Calculated properties

With r2SCAN with semicore states, we obtain for a Ga atom (bonded to 4 O at 1.82 to 1.94 Å) in low-density amorphous InGaZnO₄ (4.75 g/cm³) (no defects, quench #8) (remark: such values missed their lab check; a learned potential made the glass) a ⁷¹Ga quadrupolar coupling constant C_Q of -26.4 MHz.
Calculations on a Ga atom (bonded to 5 O at 1.84 to 2.24 Å) in amorphous Ga2O3 (defect-free, quenched sample 2) with LAK on r2SCAN geometries (remark: such values missed their lab check; a learned potential made the glass) yield a ⁷¹Ga quadrupolar coupling constant C_Q of 24.9 MHz.